Calculated properties

Task: estimate the EAM (force field) result for rhombohedral intermetallic NiAu in R-3m, no. 166.
Answer: V/N 14.3 Å3/atom

Q: What does HSE give for rhombohedral Hf5C4S in R-3m, no. 166?
A: The V/N is 13.5 Å3/atom.

Q: What does r²SCAN give for tetragonal intermetallic IrPt5Cu4 in P4/mmm, no. 123?
A: The V/N is 13.7 Å3/atom.

Task: estimate the MACE-MPA-0 (machine-learned potential) result for tetragonal GeMg4O5 in I4/mmm, no. 139 (at 15 GPa).
Answer: V/N 9.8 Å3/atom

Q: What does PET-OMAD-S (machine-learned potential) give for rhombohedral Ga4B3As7 in R3m, no. 160?
A: The V/N is 18.6 Å3/atom.

Task: estimate the GGA-PBEsol result for tetragonal intermetallic NbRh4Al5 in P4/mmm, no. 123.
Answer: V/N 13.8 Å3/atom

Task: estimate the PET-OMat-S (machine-learned potential) result for tetragonal tungsten digermanide in I4/mmm, no. 139.
Answer: V/N 15.4 Å3/atom

Task: estimate the GGA-PBEsol result for cubic NaBa2O6At in Fm-3m, no. 225.
Answer: V/N 15.1 Å3/atom

Q: What does r²SCAN give for CrGeAl2 in I4/mmm?
A: The V/N is 15.0 Å3/atom.

Task: estimate the HSE result for PbCd2ZnSe4 in Pm (Pm order with 46% unlike pairs).
Answer: V/N 29.6 Å3/atom

Q: What does r²SCAN give for orthorhombic GaAl3P2As2 in Amm2, no. 38 (biaxially strained by -2.4% in the (010) plane)?
A: The V/N is 20.9 Å3/atom.

Task: estimate the rev-vdW-DF2 result for orthorhombic TcPt3O6 (technetium platinum oxide) in Cmmm, no. 65 (biaxially strained by -1.5% in the (010) plane).
Answer: V/N 11.4 Å3/atom